Computed values

With DD-r2SCANH, we obtain for 6H-ZnS a calculated widest band gap in the vicinity of the Fermi level of 3.892 eV and a calculated E_gap (HOMO-LUMO) of 3.892 eV. Measurements on it find a band gap of 3.84 eV (6H).
Calculations on kotulskite (PdTe) (space group P63/mmc) with LDA (remark: doubtful) yield a density of electronic states g(E) within roughly 0.4 eV on either side of the Fermi level of 0.460 states/eV per atom.
With WC, we obtain for the (0001) IrZn2Ge surface (space group #194) (film thickness 4.1 Å) (remark: doubtful: it includes the strain energy of another functional's geometry) an E_surf of 1.34 J/m².
With optB88-vdW, we obtain for the (110) Cr5Ir surface (space group #123) (film thickness 8.0 Å) (remark: doubtful) a magnetic moment of 0.30 μB/atom.